First-principles data

DFT (r2SCAN) run on Ga dangling bond (backed by two As and one O) with Si in place of the Ga near the interface of Al2O3 on cation-terminated In0.5Ga0.5As(001), depth 0.4 Å in In0.5Ga0.5As from interface 1, upper cation-terminated In0.5Ga0.5As(001)/Al2O3 interface (remark: one site in one model; one charge is only metastable; the defect moves or rebonds away from this site; the same calculation in HSE06 missed its lab check) finished: +2/+1 trap level above the In0.5Ga0.5As valence band edge = -0.12 eV